Computed values

Crystal & Symmetry & System & Theory & Remark & Result \\
\hline
initially bare Mo(110), after adsorbing 4.8 H per nm² & - & removal of one surface atom as Mo(g), 0.84 nm² cell & RPBE//r²SCAN+rVV10 & not checked against measurements; an upper bound & lowest removal energy found among the sites, with any ligands supplied by the surface 6.91 eV \\
clean monoclinic HfO$_{2}$($\bar{1}$11) slab & - & Cl atom (bonded to Mo, and to Hf of the surface; one of 2 alike) of intact adsorbed MoO2Cl2, coverage 0.76 per nm² & r²SCAN ΔSCF on r²SCAN+rVV10 geometries & its lab check passed, but had no case like this & binding energy E$_{b}$ of the chlorine 2p3/2 level with respect to the vacuum level of the surface without adsorbates (calibrated to one measured line) 203.88 eV \\
Si & - & Cr$_{i}$ diffusion, path: the lowest for long-range travel, charge +1 & r²SCAN & this method missed its lab check & diffusion barrier at -1.5% volume change under isotropic (hydrostatic) strain 0.842 eV; diffusion barrier at +1.5% volume change under isotropic (hydrostatic) strain 0.729 eV; migration energy at -2% biaxial strain in the (001) plane for the most favorable orientation 0.881 eV; migration energy at +2% biaxial strain in the (001) plane for the most favorable orientation 0.691 eV; migration energy at -1% strain under uniaxial stress along [110], most favorable orientation 0.791 eV; migration energy at +1% strain under uniaxial stress along [110], most favorable orientation 0.748 eV \\
amorphous InGaZnO4 of low density (4.75 g/cm³) & - & Ga atom (bonded to 4 O; 3.81 Å from the defect) at interstitial H (charge -1; as H on metal; nearest metals Ga at 1.6 Å, In at 2.9 Å, Zn at 2.9 Å, In at 3.1 Å and Zn at 3.1 Å) & HSE06 on r²SCAN geometries & such values missed their lab check; a learned potential made the glass; the structure isn't a minimum in HSE06; usually not the lowest form at this charge; includes a lasting rearrangement of the glass & C_Q(⁷¹Ga) -18.0 MHz \\
the reaction CH3N(CH3)CHC(CH2)O* + O* → CH3N(CH2)CHC(CH2)O* + OH* on Cu(111) & - & - & harmonic transition-state theory on RPBE//rev-vdW-DF2 & - & log10 of the forward reaction rate per site in s⁻¹ at unit coverages and 200 °C 9.5; log10 of the forward reaction rate per site in s⁻¹ at unit coverages and 300 °C 10.2; log10 of the forward reaction rate per site in s⁻¹ at unit coverages and 400 °C 10.7; log10 of the reverse rate coefficient in s⁻¹ per surface site at 300 °C, for unit coverages of the reacting species 11.1 \\
otherwise H-terminated 4H-SiC(0001) & - & reaction SiH3* + H* → SiH2* + H2(g) (elimination from an adsorbed fragment; the group's H leaves with the other site's H, and its Si atom bonds to that site) at two neighbouring top atoms (Si-SiH3 and Si-H), 0.98 nm² cell & transition-state theory on RPBE//r²SCAN+rVV10 & not checked against measurements & common logarithm of the barrier-crossing rate coefficient in s⁻¹ at 1100 °C 2.2; common logarithm of the barrier-crossing rate coefficient in s⁻¹ at 1350 °C 3.9; common logarithm of the barrier-crossing rate coefficient in s⁻¹ at 1600 °C 5.1 \\
bond-breaking step that turns adsorbed SiClF into adsorbed SiCl plus fluorine adatom on Ni/Si-terminated NiSi(111) & - & - & optB88-vdW//rev-vdW-DF2 & not checked against measurements & energy change of the surface reaction, each species adsorbed on its own -0.66 eV \\
Cu3Al & Pmmn & Cu-Al divacancy, with the a axis shorter than b & PBEsol + transition-state theory with r²SCAN vibrations & the same calculation in r2SCAN missed its lab check on diffusion in compounds; its lowest form is 2 × Cu vacancy plus Cu on Al's site; a lower path may exist & log10 D$_{d}$ ∥ b (defect diffusivity in cm²/s, T = 300 °C) -11.7 \\
freestanding ($\bar{1}$01)-oriented monoclinic Hf$_{0.5}$Zr$_{0.5}$O$_{2}$ (P21/c) thin film with a thickness of 8 cation layers & - & Hf and Zr in alternate planes, at +1.5% biaxial strain, bare & r²SCAN+rVV10 & the same calculation in HSE06 missed its lab check; the k-mesh can miss a band edge & mean bulk-based ionization potential (IP) of the top and bottom surfaces 6.61 eV \\
polar orthorhombic (Pca21) ZrO2 with Mg on 3.12% of the cation sites and compensating vacancies on 1.56% of the O sites & - & (111) film at +2% biaxial strain, one quasi-random Zr31MgO63 cell, lowest unconstrained path found for polarization reversal in 32 formula units & r²SCAN+rVV10 & not checked against measurements & ferroelectric switching barrier 13.9 meV per formula unit \\
Al$_{2}$O$_{3}$/cation-terminated In$_{0.5}$Ga$_{0.5}$As(001) & - & O atom (bonded to 3 Al at 1.79 to 1.81 Å; 2.5 Å from the defect's centre; 2.6 Å into the amorphous Al2O3 from the interface) at an O vacancy (charge +2; 3.3 Å into the amorphous Al2O3 from the interface) in a stack & HSE06 ΔSCF & atoms' shifts narrowly missed their lab check; one small model of the interface; the alloy is an ordered stand-in & ΔBE(O 1s) vs. the interior mean of defect-free amorphous Al$_{2}$O$_{3}$ 1.31 eV \\
Al6 Re1 & Cmcm & (011) top surface, current along [100], single crystal with fully diffuse surfaces & r²SCAN + a Boltzmann size-effect model & not checked against measurements; its bulk resistivity comes from a calculation that missed its lab check & line resistivity at 295 K (5 nm CD, aspect ratio 1) 225 micro-ohm cm; line resistivity at 295 K (10 nm CD, aspect ratio 1) 152 micro-ohm cm; line resistivity at 295 K (20 nm CD, aspect ratio 1) 116 micro-ohm cm \\
quartz (SiO$_{2}$) & P3$_{2}$21 & H interstitial (H$_{i}$), net spin 0 μB at charge +1 and 1 μB at charge 0 & HSE & one charge is never the lowest (negative U); one vibration describes it poorly; such values missed their lab check & Huang–Rhys factor for lattice relaxation after the charge-state change 0 → +1, evaluated in charge state +1 60; effective vibrational energy ħΩ of the charge +1 state along the +1/0 configuration coordinate 87 meV; effective vibrational energy ħΩ of the charge 0 state along the +1/0 configuration coordinate 34 meV \\
reaction of MoI$_{4}$(g) with 3 SiH$_{3}$N(CH$_{3}$)$_{2}$(g) to give MoSi$_{2}$(s), SiI$_{4}$(g), 3 HN(CH$_{3}$)$_{2}$(g) and 3 H$_{2}$(g) & - & - & ωB97M-V with measured sublimation enthalpies and rev-vdW-DF2's formation energy of the solid & this method missed its lab check & heat of reaction at 298 K (ΔH) -3.54 eV \\
As1 Nb1 & I4$_{1}$md & freestanding 0.69-nm-thick (100)-oriented thin film, 4 atomic layers, with 2.4 H atoms/nm² adsorbed in an ordered layer on the top face, 300 K, current along [001] & RPBE on rescaled r²SCAN geometries & not checked against measurements; a slightly lower magnetic state may exist; for the clean film: a slightly lower magnetic state may exist & fraction of the adsorbate-free film's ballistic conductance along the same lattice direction 1.03 \\
Ti-site co-substituted SrTiO$_{3}$ perovskite (1 Zn + 2 Ta, 8-f.u. cell) & - & lowest arrangement found, stress-free, space group P1, pseudocubic axes a ≤ b ≤ c & LDA & not checked against measurements; its symmetry isn't settled & cell parameter a 3.868 Å; unit cell parameter b 3.870 Å; lattice parameter c 3.934 Å; volume per f.u. 58.89 Å³; average bond angle at anions shared by neighboring octahedra 168.8 °; maximum deviation of the cell angles from 90° 0.1 ° \\
Si3≡Si• dangling bond near the HfO$_{2}$/Si(001) interface & - & 0.6 Å into the Si from interface 1, the upper (001) face of Si against HfO2, total charge 0, reaction: among the atoms of Si• + HF, a step that breaks Si-Si, Hf-F and O-H and forms Si-F, Si-H and O-Hf & r²SCAN+rVV10 & one path at one site in one model; an end point may not be fully relaxed; not checked against measurements & energy of the reaction-path starting point relative to the neutral dangling bond and HF at infinite separation -1.13 eV; energy of the separated products relative to the separated reactants 0.46 eV \\
quartz-type GeO$_{2}$ & - & O vacancy (VO), in its lowest form at each charge & DD-r²SCAN & not checked against measurements & charge-state +2 relaxation volume, Fermi level pinned to the valence band edge -17.0 Å³; relaxation volume in charge state +2 with the Fermi level at the conduction band minimum -1.8 Å³; linear strain dependence of the formation energy under in-plane biaxial tension on (001), defect charge +2, Fermi level pinned at the valence band edge 99 meV/%; strain derivative of the defect formation energy for uniaxial stress along [100] (tensile strain positive), charge state +2, E$_{F}$ at the VBM, minimum over defect orientations -56 meV/%; maximum strain derivative of the defect formation energy over orientations, uniaxial tension along [100], charge state +2, Fermi level at the VBM 103 meV/% \\
single gas-phase pair of neutral Ni and Sr atoms & - & lowest electronic state found, spin-unrestricted & scalar-relativistic Hartree-Fock & unlike r2SCAN's & number of excess majority-spin electrons at a distance of 1.8 Å 2; number of excess majority-spin electrons at a distance of 2 Å 2 \\
an O vacancy near the interface of amorphous HfO2 on amorphous SiO2 & - & 1.2 Å into the amorphous HfO2 from interface 1, total charge +1, reaction: H in the O vacancy → the vacancy + H on a nearby anion & r²SCAN + harmonic transition-state theory & one path at one site in one model; only H's modes are counted; no tunnelling; not checked against measurements & k$_{f}$,H/k$_{f}$,D at 125 °C 0.9; k$_{f}$,H/k$_{f}$,D at 400 °C 1.1 \\
gaseous MoO2Cl(NH2) & - & name: amidochlorodioxomolybdenum & ωB97M-V//ωB97X-D3(BJ) & a structure keeps a stray imaginary mode & anion relaxation energy (E$_{relaxed}$ − E$_{neutral}$ geometry) -0.97 eV \\
fourth transition state in the aqueous oxidation of the Si-Si bond of Si(SiH3)F2-SiH3 (a cluster model of silicon) by HO2⁻ & - & 3 further explicit waters, etchant at 1 mol/L, multistep oxidation; at this point: Si-O forms, Si-Si breaks, O-O breaks and H transfer & ωB97M-V/SMD//B3LYP-D4 & - & Wiberg bond order between the central Si and the leaving Si 0.65; IAO charge on the central Si atom 1.34 e; IAO charge on the leaving Si 0.25 e \\
HfO$_{2}$:Mg (Pca2₁, 3.12% cation-site substitution, 1.56% of O sites vacant for charge balance) & - & (001) film at +1% biaxial strain, one quasi-random Hf31MgO63 cell, uniform polarization reversal with the polar and spacer layers swapping roles & LDA & the same calculation in r2SCAN+rVV10 missed its lab check; real films switch at far lower fields & intrinsic coercive field for forward switching, from the steepest slope of the energy path 27.0 MV/cm; intrinsic E$_{c}$ from the steepest slope of the path (backward) 29.7 MV/cm \\
defect-free O site near the all-amorphous interface of Al$_{2}$O$_{3}$ on In$_{3}$GaZn$_{2}$O$_{8}$ & - & 1.1 Å into the amorphous In3GaZn2O8 from interface 1, total charge +1, reaction: O-H → H on another O, sought towards the channel's middle & HISS & one path at one site in one model; may include a change elsewhere in the stack; not checked against measurements & ΔE‡ (forward) 2.04 eV; reverse activation energy 0.58 eV; total-energy change from initial to final state 1.47 eV \\